## a free-standing (111) film of 8 cation layers cut from polar orthorhombic (Pca21) HfO2, polar axis c, with 1 × (OH⁻ added on the positive face and H⁺ added on the negative face) per 45 Å² cell
one-shot HSE06 on r2SCAN+rVV10 orbitals and geometries results
remark: this method missed its lab check; sensitive to the arrangement of H; the k-mesh can miss a band edge
IP (bulk VBM, P⁺ surface): 7.88 eV
IE from the bulk valence band edge (P⁻ face): 7.17 eV